Calculations on an O atom (neighbours Ga at 1.90 Å (which has 5 O), In at 2.10 Å (6 O), Zn at 2.11 Å (4 O), Zn at 2.20 Å (4 O); 2.79 Å from the defect) at an O vacancy (charge 0; the missing O was bonded to 1 Ga and 3 Zn; nearest metals Zn at 1.5 Å, Ga at 1.6 Å, Zn at 2.2 Å, Zn at 2.6 Å and Zn at 2.8 Å) in amorphous In-Ga-Zn oxide (In:Ga:Zn = 1:1:4) (1 eV broadening, energy scale calibrated to ZnO's measured peak) with r2SCAN with half a core hole (remark: such values missed their lab check; a learned potential made the glass; includes a lasting rearrangement of the glass) yield an onset of the O K-edge absorption (where the cross-section reaches 0.25 Mb) of 531.88 eV, a centroid of the O K-edge absorption (over 528 to 548 eV) of 538.92 eV, a peak energy of the O K-edge absorption (1st of 3 peaks) of 534.0 eV, a peak energy of the O K-edge absorption (2nd of 3 peaks) of 540.5 eV and a peak energy of the O K-edge absorption (3rd of 3 peaks) of 545.3 eV.
With r2SCAN with half a core hole, we obtain for an O atom (neighbours Ga at 1.94 Å (which has 5 O), Ga at 2.00 Å (5 O), In at 2.18 Å (5 O), In at 2.22 Å (6 O)) in amorphous In-Ga-Zn-O (In:Ga:Zn = 4:2:3) (defect-free, quenched sample 1, 1 eV broadening, energy scale calibrated to ZnO's measured peak) (remark: such values missed their lab check; a learned potential made the glass) an onset of the O K-edge absorption (where the cross-section reaches 0.25 Mb) of 532.21 eV, a centroid of the O K-edge absorption (over 528 to 548 eV) of 539.25 eV, a peak energy of the O K-edge absorption (1st of 4 peaks) of 534.2 eV, a peak energy of the O K-edge absorption (2nd of 4 peaks) of 537.8 eV, a peak energy of the O K-edge absorption (3rd of 4 peaks) of 540.9 eV and a peak energy of the O K-edge absorption (4th of 4 peaks) of 546.5 eV.